Simulation summary

According to r2SCAN+rVV10, the reaction Si-O + HCl → Si-Cl + H-O of one molecule with one Si-O bond in porous organosilicate glass (SiCOH) with two methyl groups to three Si (modelled as Si27C18O45H54) (at one 1.62 Å bond picked as typical, with the attacked Si bonded to 3 O and 1 C, and the leaving O to 2 Si at an angle of 150° to the bond, at the transition state) (remark: the glass is a bond-switching model) has a d(Si–O) between the attacked and leaving atoms of 1.96 angstrom, an internuclear distance r between the attacked silicon and the chlorine of the attacking molecule of 2.38 angstrom, a distance between the attacking molecule's chlorine and the transferring hydrogen of 1.92 angstrom and a r(leaving O···transferred H) of 1.00 angstrom. At the r2SCAN+rVV10 level, the reaction Si-O + HBr → Si-Br + H-O of one molecule with one Si-O bond in organosilicate glass (SiCOH) with one methyl group to each Si (modelled as Si22C22O33H66) (at one 1.64 Å bond picked for a low transition state, with the attacked Si bonded to O at 1.62, O at 1.64, O at 1.65 and C at 1.84 Å, and the leaving O to 2 Si at an angle of 127° to the bond, with the molecule beside it, before it reacts) (remark: the glass is a bond-switching model) shows a d(Si–O) between the attacked and leaving atoms of 1.66 angstrom, an internuclear distance r between the attacked silicon and the bromine of the attacking molecule of 3.90 angstrom, a distance between the attacking molecule's bromine and the transferring hydrogen of 1.46 angstrom and a r(leaving O···transferred H) of 1.76 angstrom.